DFT results

LDA run on Ge9Si (I-4), neutral Ge-on-Si antisite, 40-atom cell finished: calculated widest gap near the Fermi level = 0.375 eV, calculated gap between filled and empty levels = 0.375 eV
HSE06 run on aluminium tetraoxycarbide (Al4CO4) (No. 36), tellurium incorporated on the aluminum sublattice (Te(Al)) (site 3 of 3), 1-in-24 replacement finished: calculated widest gap near the Fermi level = 1.784 eV, calculated gap between filled and empty levels = 1.784 eV, net spin moment of the cell = 1 μB, largest spin moment on one atom = 0.179 μB
DD-r2SCANH run on CsScHgF6 (P312), neutral Kr interstitial, 27-atom cell finished: calculated widest gap near the Fermi level = 8.859 eV, calculated gap between filled and empty levels = 8.859 eV
HSE06 run on ordered MgSnP0.5As1.5 (No. 5), sulfur incorporated on the phosphorus sublattice (S(P)), 1-in-4 replacement finished: calculated widest gap near the Fermi level = 1.108 eV, calculated gap between filled and empty levels = 0.000 eV